Simulation summary

compound; symmetry; theory; remark; intrinsic S at T = 600 K (DOS scattering model) [μV/K]; intrinsic S at T = 900 K (DOS scattering model) [μV/K]
ordered GeSe0.75S0.25; Pmn2_1, no. 31; r²SCAN + spin-orbit coupling; The undoped crystal's own electrons and holes change the coefficient by 10 μV/K or more up to 10¹⁸ per cm³ at 900 K, and the second set's often at heavier doping and lower temperature too. Those values hang on the gap, and on giving electrons and holes the same relaxation time. r2SCAN usually makes a gap too narrow. HSE06 gives these bands a gap of 1.11 eV; -57; 9